Calculated properties

* fluorinated (-111) surface of monoclinic HfO<sub>2</sub> with 18.3 F atoms per nm², ligand transfer F* + HI → I* + HF, which hands I to a top Hf atom (originally bonded to 5 F and 3 O), simulation cell with a 1.31 nm² cross-section parallel to the surface: r2SCAN+rVV10 (remark: this method missed its lab check on barriers; a lower path may exist; the starting site has a lower form; the surface is metastable, as it has a lower form) intrinsic activation energy (relative to the adsorbed reactant) 0.96 eV, transition-state energy vs. reactants at infinite separation 0.58 eV, barrier for the reverse step, starting from the adsorbed products 0.37 eV, overall energy barrier, desorption included (largest energy rise from any state to any later state) 1.03 eV
* (0001) LaF<sub>3</sub>, reaction La* + 3 F* → La vacancy + LaF3(g) at a top La atom (originally bonded to 9 F), simulation cell with a 1.33 nm² cross-section parallel to the surface: RPBE//r2SCAN+rVV10 (remark: not checked against measurements) etch product desorption energy 3.04 eV
* an isolated pair of neutral B and W atoms, lowest electronic state found, head-on collision, by centre-of-mass energy: scalar-relativistic PBE0 (remark: not checked against measurements; lacks spin-orbit coupling, which matters here) distance of closest approach r<sub>0</sub> at E = 1 eV 1.460 Å, distance of closest approach r<sub>0</sub> at E = 3 eV 1.389 Å, distance of closest approach r<sub>0</sub> at E = 10 eV 1.244 Å, distance of closest approach r<sub>0</sub> at E = 30 eV 1.050 Å, distance of closest approach r<sub>0</sub> at E = 100 eV 0.819 Å, distance of closest approach r<sub>0</sub> at E = 300 eV 0.613 Å
* (111) face of Hf<sub>0.5</sub>Zr<sub>0.5</sub>O<sub>2</sub> in the polar o-phase (Pca2_1), polar axis c, with water at a chemical potential of -1.5 eV from a free molecule's energy at 0 K, lowest termination found, mean of both sides, with OH⁻ added on the polarization's positive face and H⁺ added on its negative one: r2SCAN+rVV10 (remark: this method missed its lab check) surface energy 1.49 J/m²
* amorphous In-Ga oxide (In:Ga = 1:1), O atom (bonded to 3 Ga; 3.23 Å from the defect) at an O vacancy holding one H (charge -1; as H on metal; the missing O was bonded to 1 In and 2 Ga; nearest metals Ga at 1.9 Å, Ga at 2.0 Å, In at 2.2 Å, In at 3.1 Å and Ga at 3.2 Å): DFT (r2SCAN) (remark: not checked against measurements; a learned potential made the glass; it may ionize in a larger cell; metals trap two of the electrons, and in HSE06 such forms are almost never as stable as charge +1; without the cell's charged background, about 0.2 eV higher per unit of positive charge; with the core hole its sign may differ) initial-state O 1s binding energy relative to the average for oxygen in the defect-free film 0.45 eV, initial-state O 1s core-level binding energy shift relative to the same atom in the defect-free structure -0.02 eV
* Y-doped rocksalt GaN with 4.17% of the cation sites substituted, 0 GPa, Ga<sub>46</sub>Y<sub>2</sub>N<sub>48</sub> quasirandom supercell, single configuration: DFT-PBEsol (remark: the same calculation in r2SCAN+rVV10 missed its lab check) total energy relative to the wurtzite structure 782.5 meV per formula unit
* zinc-blende SiGe in F-43m, Pd on Si's site, an ordered alloy, net spin 1 μB at charge +1 and 0 μB at charge 0: DFT (r2SCAN) (remark: the same atoms are lower as another defect; the spin is unsure; other motions may carry the capture; such barriers missed their lab check, and real ones can be far lower) electron capture barrier from Marcus theory (initial charge state +1) 0.69 eV
* tungstenite (WS<sub>2</sub>) in P6<sub>3</sub>/mmc, C<sub>i</sub> defect, each chemical potential set to the energy per atom of the pure element: r2SCAN+rVV10 with HSE06 band edges (remark: a lower state may be missing; not checked against measurements) defect formation energy with E<sub>F</sub> halfway between the VBM and CBM 3.62 eV, energetically most favorable charge state, Fermi level halfway between VBM and CBM -1 e
* orthorhombic PtSi in Pnma, freestanding nanowire (growth direction [001], diameter 0.76 nm), 18 atoms per unit cell, composition Pt<sub>9</sub>Si<sub>9</sub>: DFT (r2SCAN) (remark: partly reconstructed from the ideal cut) average relaxation-induced bond strain with respect to the ideal as-cut geometry -1.5 %, largest center-to-center distance between atoms across the nanowire 6.5 Å
* Si(100)-2×1 with both atoms of every dimer capped by a single H, reaction Si-H* + SiH2I2 → Si-SiH2I* + HI (ligand exchange on a hydrogen-ended surface), cell cross-section 1.18 nm² parallel to the surface: ωB97M-V//r2SCAN+rVV10 with a CCSD(T) cluster correction (remark: not checked against measurements) activation barrier from the adsorbed state 1.74 eV, saddle-point energy relative to the separated reactants 1.25 eV, ΔE‡_rev (adsorbed products) 1.13 eV, overall activation energy, largest rise from any state to a later one, with desorption included 1.74 eV
* the gas-phase reaction ZrBr4 + H2O → ZrBr3(OH) + HBr: transition-state theory on ωB97M-V//PBE0-D3(BJ) (remark: not checked against measurements; the barrier from the reactants' complex may be much higher) log10(k<sub>obs</sub>/s⁻¹) under pseudo-first-order conditions, 100 Pa co-reactant, 200 °C 1.3, log10(k<sub>obs</sub>/s⁻¹) under pseudo-first-order conditions, 100 Pa co-reactant, 300 °C 1.7, log10(k<sub>obs</sub>/s⁻¹) under pseudo-first-order conditions, 100 Pa co-reactant, 400 °C 2.0
* IrF<sub>3</sub>(ads) → IrF<sub>2</sub>(ads) + F(ads) on IrAl(110) with mixed Al/Ir termination: harmonic transition-state theory on rev-vdW-DF2 (remark: this method missed its lab check on barriers; further bonds break past the saddle) log10 k<sub>fwd</sub> (s⁻¹) at 200 °C 7.7, log10 k<sub>fwd</sub> (s⁻¹) at 300 °C 8.8, log10 k<sub>fwd</sub> (s⁻¹) at 400 °C 9.5, 300 °C reverse rate constant per site at unit coverages, log10(k/s⁻¹) 7.6
* Ti in P63/mmc, Sn on Ti's site at the I2 stacking fault on (0001): DFT (r2SCAN) (remark: this method probably overstates the magnetism) d<sub>min</sub>(Sn–X) at the site nearest the fault plane, X = any neighboring atom 2.933 Å, Sn nearest-neighbour distance far from the fault plane 2.912 Å, relaxation volume far from the fault 3.3 Å³
* isolated neutral B–Hg atom pair, lowest-energy electronic solution found, head-on encounter, energy as E<sub>CM</sub>: scalar-relativistic MP2 (remark: not checked against measurements) distance of closest approach r<sub>0</sub> at E = 1 eV 1.771 Å, distance of closest approach r<sub>0</sub> at E = 3 eV 1.596 Å, distance of closest approach r<sub>0</sub> at E = 10 eV 1.359 Å, distance of closest approach r<sub>0</sub> at E = 30 eV 1.116 Å, distance of closest approach r<sub>0</sub> at E = 100 eV 0.858 Å, distance of closest approach r<sub>0</sub> at E = 300 eV 0.645 Å
* free-standing monolayer h-BN with a Stone-Wales defect and one adsorbed Ag atom, at its adsorption site for approach from above: r2SCAN+rVV10 (remark: the atom heals the defect) Bader charge on the Ag atom 0.00 e, m<sub>Hirshfeld</sub>(Ag) 0.84 Bohr magnetons, net magnetic moment (spin) 1 Bohr magnetons, shortest Ag–N interatomic distance 2.73 Å, shortest Ag–B interatomic distance 3.08 Å
* underdense amorphous InGaZnO<sub>4</sub> of density 4.75 g/cm³, H atom (neighbours Ga at 1.64 Å (which has 3 O), Zn at 1.75 Å (3 O); nearest O at 2.87 and 2.92 Å) at an O vacancy holding one H (charge 0; as H on metal; the missing O was bonded to 1 In, 1 Ga and 1 Zn; nearest metals Zn at 1.7 Å, Ga at 1.9 Å, In at 2.8 Å, Ga at 3.2 Å and Zn at 3.7 Å): DFT (r2SCAN) (remark: not checked against measurements; a learned potential made the glass; it may ionize in a larger cell; this form is never the stable one in HSE06) ¹H isotropic hyperfine coupling constant 22.2 MHz, ¹H hyperfine coupling tensor principal component (smallest in magnitude) 17.9 MHz, principal hyperfine parameter A<sub>ii</sub> of ¹H (second largest in magnitude) 19.3 MHz, largest-magnitude eigenvalue of the ¹H hyperfine matrix 29.4 MHz